Simulation summary

Calculations on monoclinic Ga3Al2N4P (space group Cm, No. 8) with HSE06 (remark: doubtful: it includes the strain energy of another functional's geometry) yield a ΔHf of -0.7 eV per atom.

With MACE-MPA-0 (machine-learned potential), we obtain for rhombohedral ordered Cd0.4Zn0.6Se (space group R3m, No. 160) a ΔHf of -0.7 eV per atom.

With r²SCAN+rVV10, we obtain for tetragonal Mg2SiGeAs4 (space group I-4, No. 82) a ΔHf of -0.4 eV per atom.

Calculations on VNi5 (space group P-62m) with HSE06 yield a ΔHf of 0.0 eV per atom.

Calculations on orthorhombic HfV2Pd2 (space group Cmcm, No. 63) with BLYP (remark: doubtful: it includes the strain energy of another functional's geometry) yield a ΔHf of -0.3 eV per atom.

With r²SCAN, we obtain for orthorhombic Hf2VCN2 (space group Imm2, No. 44) (remark: not the ground state; doubtful) a ΔHf of -1.4 eV per atom.

With PBEsol, we obtain for cubic RhNi7 (space group Fm-3m, No. 225) a ΔHf of 0.0 eV per atom.

Calculations on BaCa2S3 (space group P-3m1) with PET-OMat-S (machine-learned potential) yield a ΔHf of -2.1 eV per atom.